Simulation summary

Formula, Space group, System, Functional, Single-axis r.m.s. atomic displacement √⟨u²⟩ of Si at T = 298 K (r2SCAN meta-GGA) [Å]
BaSiO3, "R-3m, rhombohedral", element: Si, "r2SCAN, harmonic", 0.06